Crystal; Space group; System; Theory; Remark; Result
anti-CdI2-type CTa₂; -; point defect Zr_Ta, 1-in-18 replacement; HSE06 hybrid DFT; -; D(E) averaged from about 0.4 eV below to about 0.4 eV above E_F 0.187 states/eV per atom
BaCuO₄Pd₂; Ama2; -; vdW-DF3-opt2; -; D(E) averaged from about 0.4 eV below to about 0.4 eV above E_F 0.472 states/eV per atom
Al₅MgPt; P4/mmm; neutral point defect Mg_Pt, 28-atom host supercell; OFR2; -; D(E) averaged from about 0.4 eV below to about 0.4 eV above E_F 0.345 states/eV per atom
InIr₂Zr; P4/mmm; -; r2SCAN meta-GGA; -; D(E) averaged from about 0.4 eV below to about 0.4 eV above E_F 0.340 states/eV per atom
LuIr3B2; P6/mmm; neutral B vacancy, 36-atom cell; DFT (PBEsol); -; D(E) averaged from about 0.4 eV below to about 0.4 eV above E_F 0.365 states/eV per atom
Se₇Ta₂TeW₂; Pm; -; OFR2; -; D(E) averaged from about 0.4 eV below to about 0.4 eV above E_F 0.463 states/eV per atom
NbVF6; Fm-3m; Zr substituting for Nb, 1 in 4; DFT-LDA; not the ground state; "D(E) averaged from about 0.4 eV below to about 0.4 eV above E_F 0.610 states/eV per atom; electron spin polarization in an energy window around E_F -14.94 %; cell spin magnetic moment 8.989 Bohr magnetons; max. atomic spin moment m_s 2.271 Bohr magnetons"
Ge₃Mn₁₀Si₃; P6̄2m; neutral point defect V_Mn (next to 3 Ge, 10 Mn and 2 Si), 32-atom host supercell; r2SCAN meta-GGA; -; "D(E) averaged from about 0.4 eV below to about 0.4 eV above E_F 0.450 states/eV per atom; electron spin polarization in an energy window around E_F -25.03 %; cell spin magnetic moment 54.65 Bohr magnetons; max. atomic spin moment m_s 3.449 Bohr magnetons"
Al₆Cu₂Mo; P3̄m1; point defect W_Mo, 1-in-4 replacement; r2SCAN meta-GGA; -; D(E) averaged from about 0.4 eV below to about 0.4 eV above E_F 0.380 states/eV per atom
Mg2Cu; Fddd; neutral Mg vacancy (site 1 of 2), 36-atom cell; DFT (PBEsol); -; D(E) averaged from about 0.4 eV below to about 0.4 eV above E_F 0.335 states/eV per atom
AuCa₂Sr₂; C2/m; point defect K_Sr, 1-in-12 replacement; HSE06 hybrid DFT; doubtful: the cells may differ in a second way, such as a distortion that only some of them made, so their differences needn't come from the stated change; D(E) averaged from about 0.4 eV below to about 0.4 eV above E_F 0.802 states/eV per atom
CaCuF₅; P1̄; -; DFT-LDA; not the ground state; "D(E) averaged from about 0.4 eV below to about 0.4 eV above E_F 0.494 states/eV per atom; max. atomic spin moment m_s 0.000 Bohr magnetons"
HfTaFe4; F-43m; Al substituting for Fe, 1 in 16; HSE06 hybrid DFT; -; "D(E) averaged from about 0.4 eV below to about 0.4 eV above E_F 0.419 states/eV per atom; electron spin polarization in an energy window around E_F 32.44 %; max. atomic spin moment m_s 2.877 Bohr magnetons"
HfN₂Sc; P6₃/mmc; point defect C_N, 1-in-16 replacement; HISS; -; D(E) averaged from about 0.4 eV below to about 0.4 eV above E_F 0.204 states/eV per atom
D022 vanadium trialuminide; -; Bi-on-Al substitution (site 1 of 2), 1 in 27; r²SCAN+SOC; doubtful: the average over energy may be far from the value at the Fermi level itself, and can even change the other way; D(E) averaged from about 0.4 eV below to about 0.4 eV above E_F 0.334 states/eV per atom
AgCsSe₃U; Cmcm; neutral point defect V_U, 36-atom host supercell; DFT-LDA; -; "D(E) averaged from about 0.4 eV below to about 0.4 eV above E_F 0.848 states/eV per atom; electron spin polarization in an energy window around E_F 88.78 %; cell spin magnetic moment 6 Bohr magnetons; max. atomic spin moment m_s 1.687 Bohr magnetons"
Au₂PdZn₂; R3̄m; neutral point defect V_Pd, 35-atom host supercell; DFT (PBEsol); -; D(E) averaged from about 0.4 eV below to about 0.4 eV above E_F 0.257 states/eV per atom
V4C3Si; P63/mmc; -; DFT-LDA; -; D(E) averaged from about 0.4 eV below to about 0.4 eV above E_F 0.633 states/eV per atom
MgPt₂Sc₃; Pmc2₁; -; MS-PBEl; -; D(E) averaged from about 0.4 eV below to about 0.4 eV above E_F 0.812 states/eV per atom
A15 Cr₃Si; -; -; revTPSS; -; D(E) averaged from about 0.4 eV below to about 0.4 eV above E_F 0.678 states/eV per atom
BaSb₂SnZn; Cc; neutral point defect Sn_Zn, 30-atom host supercell; r2SCAN meta-GGA; -; D(E) averaged from about 0.4 eV below to about 0.4 eV above E_F 0.211 states/eV per atom
AgCaCu₄; F4̄3m; neutral point defect Cu_Ag, 24-atom host supercell; mTASK; -; D(E) averaged from about 0.4 eV below to about 0.4 eV above E_F 0.356 states/eV per atom
VZrS2Se2; P-3m1; As substituting for Se, 25% As; rev-vdW-DF2; -; "D(E) averaged from about 0.4 eV below to about 0.4 eV above E_F 0.464 states/eV per atom; electron spin polarization in an energy window around E_F 23.39 %; cell spin magnetic moment 1 Bohr magnetons; max. atomic spin moment m_s 1.091 Bohr magnetons"
NbWV2S8; Imm2; -; rVV10; -; "D(E) averaged from about 0.4 eV below to about 0.4 eV above E_F 0.462 states/eV per atom; electron spin polarization in an energy window around E_F -19.32 %; max. atomic spin moment m_s 0.848 Bohr magnetons"
AlPd₂Pt; Fmmm; -; r²SCAN+rVV10; -; D(E) averaged from about 0.4 eV below to about 0.4 eV above E_F 0.544 states/eV per atom
CoGe₂NiZr₂; Pmc2₁; -; r²SCAN-L; -; D(E) averaged from about 0.4 eV below to about 0.4 eV above E_F 0.674 states/eV per atom
TaCoCuAl; P4mm; -; WC; -; D(E) averaged from about 0.4 eV below to about 0.4 eV above E_F 0.649 states/eV per atom
CoNi8; I4/mmm; Pd substituting for Ni (next to 1 Co and 11 Ni), 1 in 24; r2SCAN meta-GGA; -; "D(E) averaged from about 0.4 eV below to about 0.4 eV above E_F 1.078 states/eV per atom; electron spin polarization in an energy window around E_F -74.35 %; cell spin magnetic moment 23.57 Bohr magnetons; max. atomic spin moment m_s 2.092 Bohr magnetons"
BiSc₄Se₂; P2₁/m; point defect Sn_Bi, 1-in-4 replacement; r2SCAN meta-GGA; -; D(E) averaged from about 0.4 eV below to about 0.4 eV above E_F 0.624 states/eV per atom
Ga₅Ti₂; P4/mbm; -; v2-sregTM; -; D(E) averaged from about 0.4 eV below to about 0.4 eV above E_F 0.550 states/eV per atom
C₅TiZr₄; C2/m; point defect Na_Zr (site 1 of 2), 1-in-12 replacement; DFT (PBEsol); -; D(E) averaged from about 0.4 eV below to about 0.4 eV above E_F 0.306 states/eV per atom
GeNi₇PdSi₇; Pm; neutral point defect V_Si (site 4 of 7), 32-atom host supercell; HSE12; -; D(E) averaged from about 0.4 eV below to about 0.4 eV above E_F 0.202 states/eV per atom